Computed values

When Cs2CdS2 (No. 72) is calculated with r2SCAN+D3(BJ)-ATM, the average high-frequency dielectric constant is 3.763 and the n∞ (orientational average) is 1.940.

We ran HSE06 on ordered PbGe0.5Sn0.5 (No. 156) ((0001)-plane biaxial strain: -2.4%) and found that its calculated VBM–CBM gap is 0.00 eV.

We ran HSE06 on MgLaNi2P2 (No. 164) ((11-20)-plane biaxial strain: -1.5%, cell clamped out of plane) and found that its N(E) within ~0.2 eV of EF is 0.317 states/eV per atom, its strain energy Es is 6.717 meV per atom and its mean in-plane normal stress in the tension-positive convention is -4.715 GPa.

We ran r²SCAN on LuO2 (C2/m) and found that its isotropic shear modulus μ (Hill approximation) is 76.16 GPa, its isotropic Young's modulus in the Voigt–Reuss–Hill (VRH) scheme is 199.4 GPa, its ν_VRH is 0.309, its speed of sound (longitudinal, polycrystalline) is 5.421 km/s and its transverse wave speed cT in a polycrystalline solid is 2.849 km/s.

We ran PET-MAD-S 1.6 (machine-learned potential) on InGaAlP3 (Cmc21) and found that its isotropic shear modulus μ (Hill approximation) is 41.35 GPa, its isotropic Young's modulus in the Voigt–Reuss–Hill (VRH) scheme is 104.7 GPa, its ν_VRH is 0.266, its estimated Vickers hardness (empirical correlation) is 6.245 GPa, its speed of sound (longitudinal, polycrystalline) is 5.830 km/s and its transverse wave speed cT in a polycrystalline solid is 3.291 km/s.

When BaSrCaWO6 (No. 216) is calculated with HSE06, the volume is 14.5 Å^3/atom.

We ran r²SCAN on W2MoPt (No. 123) (remark: without LO-TO splitting) and found that its ω_max(Γ) is 222 cm^-1.

When CsSbN (C2/m) is calculated with PBEsol, the volume is 35.3 Å^3/atom.